First-principles data

Calculations on RuAl2 [Fm-3m] with OFR2 yield an E_f of -0.33 eV per atom.
Calculations on RbCsNa2SeS [Imm2] with r2SCAN yield an E_f of -1.30 eV per atom.
With HSE06, we obtain for As5 Ga6 Sb1 [No. 8] an E_f of -0.27 eV per atom.
Calculations on NiPSe [Pmn21] with optB86b-vdW (remark: doubtful: it includes the strain energy of another functional's geometry) yield an E_f of -0.32 eV per atom.
Calculations on Br5 Ca4 P1 [No. 12] with PBEsol yield an E_f of -2.00 eV per atom.
With vdW-DF2, we obtain for ZrPdP [P-62m] an E_f of -0.83 eV per atom.
Calculations on Hf1 N6 Ta1 Zr4 [No. 156] with r²SCAN+SOC yield an E_f of -1.77 eV per atom.
With vdW-DF3-opt1, we obtain for As2 La3 S1 [No. 71] an E_f of -1.87 eV per atom.
Calculations on Ir1 Mo2 Ni1 [No. 123] with r2SCAN yield an E_f of -0.14 eV per atom.
With HSE06, we obtain for As2 Ga3 In3 P4 [No. 156] (remark: doubtful: it includes the strain energy of another functional's geometry) an E_f of -0.37 eV per atom.
Calculations on Al2 C1 Te1 [No. 115] with MACE-MPA-0 (machine-learned potential) (remark: doubtful: it relaxed to a cell whose proportions differ from the given one's by over 8%) yield an E_f of -0.10 eV per atom.
Calculations on Cs2 O6 Te1 Ti1 [No. 225] with MACE-MPA-0 (machine-learned potential) yield an E_f of -1.70 eV per atom.
Calculations on Cu3 Pd4 [No. 146] with rMS-RPBEl (remark: doubtful: it includes the strain energy of another functional's geometry) yield an E_f of -0.08 eV per atom.
With TM, we obtain for Mg2NiAu3 [R-3m] an E_f of -0.19 eV per atom.
Calculations on Al1 Ga3 N2 Sb2 [No. 35] with LDA yield an E_f of -0.16 eV per atom.
With PET-OMAD-S (machine-learned potential), we obtain for Ca1 Cd1 Cs2 P2 [No. 115] an E_f of -0.64 eV per atom.
With MACE-MPA-0+D3(BJ) (machine-learned potential), we obtain for lutetium orthotantalate [No. 36] an E_f of -3.42 eV per atom.
Calculations on Fe1 Ga3 Mn3 Ni3 Ru2 [No. 44] with r2SCAN yield an E_f of -0.29 eV per atom.
Calculations on Cd1 In2 Ti2 Zr1 [No. 139] with BEEF-vdW yield an E_f of -0.10 eV per atom.
With PET-OMat-S (machine-learned potential), we obtain for Hf1 Mo1 Pd1 Ti1 [No. 99] an E_f of -0.43 eV per atom.
With MS2, we obtain for C1 Cd1 Zr2 [No. 194] (remark: doubtful: it includes the strain energy of another functional's geometry) an E_f of -0.60 eV per atom.
Calculations on ZrAgIn [F-43m] with SCAN yield an E_f of -0.28 eV per atom.
With r²SCAN+D3(BJ)-ATM, we obtain for Al1 Ga1 S3 [No. 9] (remark: doubtful: it includes the strain energy of another functional's geometry) an E_f of -1.09 eV per atom.
Calculations on C2 Ge1 Mo1 [No. 156] with HSE06 yield an E_f of 0.54 eV per atom.
Calculations on Au1 Ba1 La2 [No. 99] with PET-MAD-S 1.6 (machine-learned potential) yield an E_f of -0.38 eV per atom.
With r2SCAN, we obtain for Sc1 Sn2 Zr3 [No. 115] an E_f of -0.52 eV per atom.
Calculations on Pd1 Rh2 Zn3 [No. 123] with PBEsol yield an E_f of -0.46 eV per atom.
Calculations on ordered Mg0.5Zn0.5O [No. 26] with MS0 (remark: doubtful: it includes the strain energy of another functional's geometry) yield an E_f of -2.18 eV per atom.
Calculations on Co2 Ta3 W1 [No. 42] with PBEsol yield an E_f of -0.21 eV per atom.
Calculations on Au5 Pt3 [No. 166] with PET-OMAD-S (machine-learned potential) yield an E_f of 0.04 eV per atom.
With PET-OMat-S+D3(BJ) (machine-learned potential), we obtain for Bi1 In2 Ni4 Sb1 Ti4 [No. 82] an E_f of -0.39 eV per atom.
With r2SCAN, we obtain for Al1 As3 In2 [No. 8] an E_f of -0.10 eV per atom.